Computed values

SevenNet-0 (machine-learned potential) run on orthorhombic Ta2NbGe6 (C222, no. 21) finished: E_form = -0.3 eV atom⁻¹
PET-MAD-S 1.6 (machine-learned potential) run on trigonal In4ScAlAs6 (P3m1, no. 156) finished: E_form = -0.5 eV atom⁻¹
PBEsol+D3(BJ) run on hexagonal In2SeS (P63mc, no. 186) (remark: doubtful: it includes the strain energy of another functional's geometry) finished: E_form = -0.5 eV atom⁻¹
r²SCAN+rVV10 run on orthorhombic Li2Ga2TeSe3 (Fmm2, no. 42) (remark: doubtful: it includes the strain energy of another functional's geometry) finished: E_form = -0.9 eV atom⁻¹
r2SCAN meta-GGA run on Al3GaTe3Se (Immm) finished: E_form = -0.3 eV atom⁻¹
DFT (PBE) run on rhombohedral Li2TaNbO6 (R-3, no. 148) finished: E_form = -2.6 eV atom⁻¹
DFT (PBE) run on trigonal BaAlSiH (P3m1, no. 156) (remark: doubtful: it includes the strain energy of another functional's geometry) finished: E_form = -0.4 eV atom⁻¹
DFT (PBE) run on monoclinic Ta5Nb2C7 (C2/m, no. 12) (remark: doubtful: it includes the strain energy of another functional's geometry) finished: E_form = -0.7 eV atom⁻¹
PBE+D3 run on orthorhombic Hg2ZnTe3 (Imm2, no. 44) finished: E_form = -0.2 eV atom⁻¹
PBE+D3(BJ) run on Janus SnSSe finished: E_form = -0.5 eV atom⁻¹
DFT (PBEsol) run on orthorhombic Cs2Pb2Br3Cl3 (Fmmm, no. 69) finished: E_form = -1.5 eV atom⁻¹
SevenNet-0 (machine-learned potential) run on rhombohedral CdHgSSe (R3m, no. 160) finished: E_form = -0.4 eV atom⁻¹